C6H6Cl2CuN4 (space group P-1); HSE06; sizes of the largest moments within atomic spheres (Cu) 0.68 μB
BiTaF8 (space group P21/m); r2SCAN+rVV10; formation energy -3.15 eV per atom
PbCrO3 (space group Pm-3m); r2SCAN+U; interband ε2 (3 eV) 4.1; interband ε2 (5 eV) 10
CoSeI (space group Pmmn); r2SCAN+rVV10; colour CIELAB (L*) 68; colour CIELAB (a*) 2; colour CIELAB (b*) 5; colour CIELAB (C*) 5
Pd5PtAu2 (space group Pbam); r2SCAN; theoretical band gap 0.00 eV
Ca3Ni8Zn (space group R3m); r2SCAN; log moment slope with log volume 2.28; hydrostatic bulk modulus 112 GPa
C9H14Br2O2 (space group P-1); r2SCAN+rVV10; elastic constant (C11) 20.8 GPa; elastic constant (C12) 6.0 GPa; elastic constant (C13) 7.7 GPa; elastic constant (C22) 20.1 GPa; elastic constant (C23) 6.6 GPa; elastic constant (C33) 21.4 GPa
Rb2GdYS4 (space group P-3m1); r2SCAN+rVV10; mean Bader charge (Rb) 0.80 e; mean Bader charge (Gd) 1.94 e; mean Bader charge (Y) 2.04 e; mean Bader charge (S) -1.39 e
FeRuIr6 (space group P4/mmm); r2SCAN; nearest neighbours (Ir–Ir) 2.69 Å; nearest neighbours (Ru–Ir) 2.69 Å; nearest neighbours (Fe–Ir) 2.70 Å
Nb14RuIr (space group Cmmm); r2SCAN; electrons per atom (filled shells, Nb 4d) 4.2; band centre from the Fermi level (filled shells, Nb 4d) -1.87 eV; electrons per atom (filled shells, Ru 4d) 7.2; band centre from the Fermi level (filled shells, Ru 4d) -2.86 eV; electrons per atom (filled shells, Ir 5d) 7.8; band centre from the Fermi level (filled shells, Ir 5d) -3.68 eV
half-Heusler DyNiBi; r2SCAN; elastic constant (C11) 187 GPa; elastic constant (C12) 41.8 GPa; elastic constant (C44) 47.3 GPa
AgPuBr4 (space group C2/m); r2SCAN+rVV10; electrons per atom (filled shells, Ag 4d) 9.9; band centre from the valence band top (filled shells, Ag 4d) -2.59 eV; electrons per atom (filled shells, Pu 6d) 1.9; electrons per atom (filled shells, Pu 5f) 5.3; band centre from the valence band top (filled shells, Pu 5f) -0.55 eV; electrons per atom (filled shells, Br 4p) 5.3
La2Ni3RuP4 (space group P-4m2); r2SCAN; shear modulus 76.2 GPa; Young's modulus 194 GPa; Poisson ratio 0.27; density 7.15 g/cm³; hydrostatic bulk modulus 142 GPa; universal anisotropy index 0.26
NaTl2PaBr8 (space group P2/m); r2SCAN+rVV10 shifted to the HSE06 gap; refractive index at long wavelengths 1.98; electronic permittivity 3.90; refractive index at 589 nm 2.15; birefringence at long wavelengths 0.124; birefringence at 589 nm 0.199; onset of direct absorption at 1 per μm 2.29 eV
HfTaNi6 (space group P-6m2); r2SCAN; volume 12.3 Å³ per atom
Y5Ni2In4 (space group Pbam); r2SCAN; elastic constant (C44) 44.1 GPa; elastic constant (C55) 53.5 GPa; elastic constant (C66) 43.2 GPa
HgIn4I2Br2 (space group C2/m); r2SCAN+rVV10; electrons per atom (filled shells, Hg 5d) 9.9; band centre from the valence band top (filled shells, Hg 5d) -7.34 eV; electrons per atom (filled shells, In 5s) 1.8; band centre from the valence band top (filled shells, In 5s) -4.24 eV; electrons per atom (filled shells, In 5p) 1.2; electrons per atom (filled shells, I 5p) 5.2
Ta3Nb3Pd2 (space group C2/m); r2SCAN; width of hyperbolic range 0.00 eV; mean interband ε2 from 800 to 2500 nm 55
Ru2AuAl3 (space group P4/mmm); r2SCAN; volume 14.0 Å³ per atom
SrLa3Ti4O12 (space group P1); r2SCAN+U; hole mass (normal to the ab plane) 4.8 m_e; hole mass (at 9° from [110]) 7.0 m_e; hole mass (at 10° from [1−10]) 9.4 m_e
Ti2FeCo (space group P4/mmm); r2SCAN; interband ε2 (3 eV) 23; interband ε2 (5 eV) 10
C24H46Cl2P2Pd (space group P-1); r2SCAN+rVV10 shifted to the HSE06 gap; refractive index at long wavelengths 1.71; electronic permittivity 2.93; refractive index at 589 nm 1.74; birefringence at long wavelengths 0.083; birefringence at 589 nm 0.105; Abbe number 36
Y2RhCuAl4 (space group Amm2); r2SCAN; field gradient Vzz (Rh) 3.34 ×10²¹ V/m²; field gradient's asymmetry (Rh) 0.08; field gradient Vzz (Cu) 3.22 ×10²¹ V/m²; field gradient's asymmetry (Cu) 0.24; quadrupole coupling size (Cu) 17.1 MHz; highest NQR line (Cu) 8.66 MHz
Co(H2PO2)Cl·H2O (space group Pbca); r2SCAN+U+rVV10; electron mass within layers 49 m_e; electron density of states mass 27 m_e; effective density of conduction states at 300 K 3.5e+21 per cm³; distance to the next conduction band of its spin 0.00 eV; hole mass 9.0 m_e; hole mass within layers 6.9 m_e
SrCoSi (space group P4/nmm); r2SCAN+rVV10; colour CIELAB (L*) 69; colour CIELAB (a*) 1; colour CIELAB (b*) 13; colour CIELAB (C*) 13
Na3Cr2US6 (space group C2/m); r2SCAN; band centre from the Fermi level (filled shells, S 3p) -4.06 eV
AlH2P3O10·2H2O (space group P2/c); r2SCAN+rVV10; gap slope with pressure 112 meV/GPa; theoretical gap slope with log volume -3.78 eV; theoretical least direct gap slope with log volume -3.78 eV; hydrostatic bulk modulus 33.9 GPa
Y3Pt4Al2 (space group C2/m); r2SCAN; field gradient Vzz (Al) 3.85 ×10²¹ V/m²; field gradient's asymmetry (Al) 0.15; quadrupole coupling size (Al) 13.6 MHz; highest NQR line (Al) 4.07 MHz
Hf4BTe5 (space group C2/m); r2SCAN+rVV10; unscreened plasma energy of free electrons 2.46 eV; least unscreened plasma energy over polarisations 1.57 eV; lowest plasmon 18.26 eV; sunlight absorbed by an opaque piece 58 %; daylight through a 10 nm film 44 %; width of hyperbolic range 0.00 eV
ScZr3Sn (space group P-1); r2SCAN; shear modulus 36.9 GPa; Young's modulus 97.7 GPa; Poisson ratio 0.32; density 6.34 g/cm³; hydrostatic bulk modulus 92.0 GPa; universal anisotropy index 0.56
Sc3Pt2Ga9 (space group Immm); r2SCAN; states at Fermi level with spin-orbit coupling 0.32 per eV per atom
CaY2Au3In3 (space group Amm2); r2SCAN; absorption of a small sphere in water (400 to 700 nm) 17 μm²/μm³; absorption of a small sphere in water (700 to 1350 nm) 4.0 μm²/μm³